Calculated properties

Crystal	System	Method	Remark	Bond dissociation energy at 0 K [eV]
the gas-phase dissociation Ru(CO)3(NCMe) → Ru(CO)2(NCMe) + CO	NCMe: acetonitrile	PBE0-D3(BJ)//ωB97X-D3(BJ)	not checked against measurements	1.51
gas-phase dissociation SiMe3(NHtBu) → SiMe3 + NHtBu	-	CCSD(T)//ωB97X-D3(BJ)	not checked against measurements	4.41
the gas-phase dissociation As(OH)(OiPr)2 → As(OiPr)2 + OH	-	r2SCAN-D4//ωB97X-D3(BJ)	not checked against measurements	3.77
gas-phase dissociation Zr(vinyl)(NMe2)3 → Zr(vinyl)(NMe2)2 + NMe2	-	PBE0-D3(BJ)//ωB97X-D3(BJ)	not checked against measurements	3.64
gas-phase dissociation ScH(NMe2)2 → Sc(NMe2)2 + H	-	r2SCAN-D4//ωB97X-D3(BJ)	not checked against measurements	3.09
the gas-phase dissociation Ti(MeCp)H3 → TiH3 + MeCp	-	PBE0-D3(BJ)//ωB97X-D3(BJ)	not checked against measurements	3.86
the gas-phase dissociation VCl3(NiPr2) → VCl3 + NiPr2	-	r2SCAN-D4//ωB97X-D3(BJ)	not checked against measurements	2.98
gas-phase dissociation LaPhCl2 → LaPhCl + Cl	-	PBE0-D3(BJ)//ωB97X-D3(BJ)	not checked against measurements	5.28